PET-OMat-S (machine-learned potential) gives Na$_{3}$SbO$_{4}$ (P-43n, No. 218) (+2% biaxial strain parallel to (111)) an E$_{strain}$ of 1.649 meV per atom and an average of the two in-plane principal stresses (tension taken as positive) of 0.895 GPa.